Calculated properties

| formula | system | functional | remark | transition level above valence band of 4H-SiC (+1/0) [eV] | transition level below conduction band of 4H-SiC (+1/0) [eV] | transition level above valence band of amorphous SiO2 (+1/0) [eV] | transition level below conduction band of amorphous SiO2 (+1/0) [eV] | transition level above valence band of 4H-SiC (0/-1) [eV] | transition level below conduction band of 4H-SiC (0/-1) [eV] |
|---|---|---|---|---|---|---|---|---|---|
| interstitial O near the interface of SiO$_{2}$ with the ±c faces of 4H-SiC | 0.4 Å into the amorphous SiO2 from interface 2, the C face, (000-1), of 4H-SiC against SiO2, bonded to 1 C + 1 Si at charge +1, bonded to 3 Si at charge -2 | DFT-HSE06 | one site in one model; one charge is only metastable; this method missed its lab check | -1.11 | 4.24 | 1.22 | 6.25 | 3.75 | -0.61 |